Simulation summary

We ran r²SCAN and HSE06 on the strontium zinc fluoride SrZnF6 (P-1, No. 2) and found that its εs is 11.9.
We ran r²SCAN on the magnesium hafnium oxide MgHfO3 (R3c, No. 161) and found that its εs is 16.2.
When CaGe(PO4)2 (C2/c) is calculated with r²SCAN, the εs is 8.4.
We ran r²SCAN+rVV10 and HSE06 on the barium gadolinium chloride BaGdCl5 (C2/c, No. 15) and found that its εs is 12.4.
We ran r²SCAN on IrPS (P213, No. 198) and found that its εs is 15.6.
We ran r²SCAN+U+rVV10 and HSE06 on FeSn2B2O6 (C2/m, No. 12) and found that its εs is 11.7.
We ran r²SCAN+rVV10 and HSE06 on C14H14CoN8O2 (P21/c, No. 14) and found that its εs is 4.1.
When MgFeSe2O8 (I-4m2, No. 119) is calculated with r²SCAN+U and HSE06, the εs is 10.9.